DFT results

a free-standing (100) film of 3 cation layers cut from brookite (Pbca) TiO2, indexed on a 9.2 × 5.4 × 5.1 Å cell, bare
functional: r2SCAN on r2SCAN+rVV10 geometries
remark: not checked against measurements; these methods wrongly put other TiO2 phases below rutile
energy relative to the bulk rutile (P42/mnm) phase: 630.3 meV per cation
energy of the crystal that it was cut from relative to the bulk rutile (P42/mnm) phase: -28.7 meV per cation